hafnium dioxide (Pca21), (100) facet, slab thickness = 7.8 Å by PBEsol → E_vac − E_CBM 1.72 eV [lab value: HfO2 (phase not stated): electron affinity 2.7 eV]
In4AlAs2Sb3 (Cm) by PET-MAD-S 1.6 (machine-learned potential) (remark: without LO-TO splitting) → highest-frequency Γ mode without LO–TO splitting 331 cm^-1
ScGe2SbSe5 (P3m1), sheet, 2 layers by rev-vdW-DF2 (remark: doubtful) → work function 6.40 eV
titanium(III) oxyfluoride (R-3m), (0001) facet, slab thickness = 5.8 Å by PBE → computed band gap 0.00 eV
Li4H3ZnN3 (Imm2) by LDA (remark: doubtful: it includes the strain energy of another functional's geometry) → E_f -0.67 eV per atom
NiP2O6 (P-31m), (11-20) surface, 9.0 Å film by r²SCAN (remark: not the ground state) → VBM depth below vacuum 7.79 eV
beta-LiPb (Pm-3m), (110) surface, 5.0 Å film by PBEsol → mean nearest-neighbour (NN) spacing 3.018 Å, slab thickness d between the centres of the outermost atoms 2.750 Å, shortest nearest-neighbor distance 3.018 Å
BeFeCoSi (F-43m) by SevenNet-0 (machine-learned potential) → E_f -0.52 eV per atom
In2Ga3AlN6 (P3m1), nitrogen-site carbon (C_N) (site 6 of 6), 1-in-24 replacement by r2SCAN+D3(BJ) (remark: doubtful: it includes the strain energy of another functional's geometry) → substitution energy E_sub 3.57 eV
PtNiSi2 (Pmc21), neutral nickel monovacancy (V_Ni), vs. pure elements, 32 atoms/cell by PET-OMat-S (machine-learned potential) → ΔE_f 1.78 eV
arsenic(III) selenide (C2/m), two-dimensional structure, 2 ML by RPBE+D3 (remark: doubtful: the k-points may have missed a band edge, or a crossing of bands) → VBM depth below vacuum 5.07 eV
MgZnSSe (P3m1), (11-20) facet, slab thickness = 8.1 Å by HSEsol → computed direct band gap 3.538 eV